CuInSTe (R3m) by PET-OMat-S (machine-learned potential) -> elastic tensor component C44 14.71 GPa, ν_VRH 0.363, polycrystalline P-wave velocity 3.622 km s⁻¹, isotropic aggregate V_S 1.677 km s⁻¹, Debye characteristic temperature from elastic data 188.1 K
MnAl2Ge (P6_3/mmc) by DFT-PBEsol -> volume 14.2 A^3/atom
Ni3Ag2In (C2), at 10 GPa by hybrid DFT (HSE06) -> calculated band gap E_g 0.00 eV
V2Mo (P6_3/mmc), on the lattice of Fe2Mo by DFT-PBEsol (remark: doubtful: the average over energy may be far from the value at the Fermi level itself, and can even change the other way) -> N(E) within ~0.4 eV of E_F 0.967 states/eV per atom
MgSi2O5 (Cmcm) by DFT-PBEsol -> volume 9.5 A^3/atom
CoCuAl2 (P4/mmm) by DFT (r2SCAN) (remark: without LO-TO splitting) -> top zone-centre optical mode 396 cm-1
VRh8 (I4/mmm) by DFT-PBEsol -> formation energy -0.18 eV/atom
GeTeS4 (P2/m), on the lattice of SnTeS4 by HSE06+D3(BJ) -> calculated E_g (direct) 0.940 eV